r²SCAN predicts that Ti3TaSn2 in #65 has a 450 nm reflectance of 48 %, a 550 nm reflectance of 53 %, a 633 nm reflectance of 56 % and a 650 nm reflectance of 57 %.
r²SCAN gives ZrTiCS in #187 a 450 nm reflectance of 32 %, a 550 nm reflectance of 44 %, a 633 nm reflectance of 47 % and a 650 nm reflectance of 48 %.
r²SCAN gives Mg3IrAl3Ge2 in #189 a 450 nm reflectance of 47 %, a 550 nm reflectance of 53 %, a 633 nm reflectance of 46 % and a 650 nm reflectance of 45 %.
r²SCAN predicts that Mg8PtSi2 in C2/m has a 450 nm reflectance of 68 %, a 550 nm reflectance of 62 %, a 633 nm reflectance of 59 % and a 650 nm reflectance of 58 %.
r²SCAN predicts that TaNb5Mo4 in #123 has a 450 nm reflectance of 57 %, a 550 nm reflectance of 56 %, a 633 nm reflectance of 59 % and a 650 nm reflectance of 60 %.
r²SCAN predicts that ZnCrN2 in I-42d has a 450 nm reflectance of 26 %, a 550 nm reflectance of 29 %, a 633 nm reflectance of 37 % and a 650 nm reflectance of 38 %.
r²SCAN gives NbWRh6 in #187 a 450 nm reflectance of 69 %, a 550 nm reflectance of 63 %, a 633 nm reflectance of 62 % and a 650 nm reflectance of 62 %.
r²SCAN gives MgHfZr in #107 a 450 nm reflectance of 54 %, a 550 nm reflectance of 58 %, a 633 nm reflectance of 58 % and a 650 nm reflectance of 58 %.
r²SCAN gives NbNiIrAl in I-4m2 a 450 nm reflectance of 50 %, a 550 nm reflectance of 54 %, a 633 nm reflectance of 59 % and a 650 nm reflectance of 60 %.
r²SCAN gives CaRhAl4 in Pmma a 450 nm reflectance of 57 %, a 550 nm reflectance of 57 %, a 633 nm reflectance of 58 % and a 650 nm reflectance of 57 %.
r²SCAN gives Sr2Ca2Zn in #139 a 450 nm reflectance of 45 %, a 550 nm reflectance of 71 %, a 633 nm reflectance of 75 % and a 650 nm reflectance of 76 %.
r²SCAN predicts that In4SnBi in Pmmn has a 450 nm reflectance of 83 %, a 550 nm reflectance of 82 %, a 633 nm reflectance of 84 % and a 650 nm reflectance of 84 %.
r2SCAN+rVV10 gives La3ZnN in #221 a 450 nm reflectance of 53 %, a 550 nm reflectance of 58 %, a 633 nm reflectance of 62 % and a 650 nm reflectance of 62 %.
r²SCAN predicts that hexagonal Mn3Ge in P63/mmc has a 450 nm reflectance of 47 %, a 550 nm reflectance of 49 %, a 633 nm reflectance of 51 % and a 650 nm reflectance of 52 %.
r²SCAN gives Rh2CuGa in #225 a 450 nm reflectance of 52 %, a 550 nm reflectance of 53 %, a 633 nm reflectance of 54 % and a 650 nm reflectance of 54 %.
r²SCAN predicts that Cu3Zn7 in #12 has a 450 nm reflectance of 73 %, a 550 nm reflectance of 73 %, a 633 nm reflectance of 74 % and a 650 nm reflectance of 74 %.